With r2SCAN on HSE06 geometries, we obtain for Cl on Si's site in diamond cubic Si (Fd-3m) (charge +2, spin 1/2, about C2v symmetry, nucleus: Si with 4 Si at 2.35 to 2.37 Å, 3.54 Å from the atom with the most spin, mean of 4 alike) (remark: the isotropic part lacks core polarization) a ²⁹Si isotropic hyperfine coupling constant of -15.4 MHz and a ²⁹Si dipolar hyperfine coupling T (A∥ = a_iso + 2T) of -0.73 MHz.
Calculations on V(Si) in 4H-CSi (#186) (4H polytype, charge -2, spin 1, on the quasi-cubic site of Si, about Cs symmetry, nucleus: Si with 4 C at 1.83 to 1.90 Å, 1.83 Å from the atom with the most spin) with r2SCAN on HSE06 geometries (remark: not fully relaxed; the isotropic part lacks core polarization) yield a ²⁹Si isotropic hyperfine coupling constant of 14.5 MHz and a ²⁹Si dipolar hyperfine coupling T (A∥ = a_iso + 2T) of 0.32 MHz.
Calculations on the As(Si)–O(i) complex in α-quartz O2Si (charge 0, spin 1/2, about C1 symmetry, nucleus: Si with 4 O at 1.61 to 1.62 Å, 2.98 Å from the atom with the most spin) with HSE06 (remark: the isotropic part lacks core polarization) yield a ²⁹Si isotropic hyperfine coupling constant of 6.36 MHz and a ²⁹Si dipolar hyperfine coupling T (A∥ = a_iso + 2T) of -0.51 MHz.